At the HSE06 ΔSCF on r²SCAN+rVV10 geometries level, a surface Ga atom (bonded to 4 O, and to O of the adsorbate; 1.9 Å below the adsorbate-free surface's top heavy atom) beside the adsorbed product of the step OH* + EtOH → OEt* + H2O on hydroxylated β-Ga2O3(010), with 5.8 terminal OH and 5.8 bridging OH per nm² (coverage 0.73 per nm²) (remark: its lab check passed, but had no case like this; its calibration, in a metal, may not carry over; the product may have lower forms) shows a Ga 2p3/2 BE (vs. E_vac of the adsorbate-free surface, one-point calibration to experiment) of 1122.74 eV.